Formula	Symmetry	Method	Computed excess of the least direct gap over the band gap, by the optimally tuned hybrid [eV]
CsZnInCl4	Pnma	an optimally tuned hybrid (PBE-based, with a spin-orbit correction)	0.01